First-principles data

Calculations on AlGa$_{3}$P$_{2}$As$_{2}$ [Amm2, #38] (+2.4% [010] uniaxial strain) with GFN1-xTB (tight binding) yield a volume per atom of 23 A^3/atom.
With revPBE, we obtain for MoZrO$_{5}$ [Pm, #6] (remark: doubtful: the k-points may have missed a band edge, or a crossing of bands) an electron band mass of 0.86 m_0.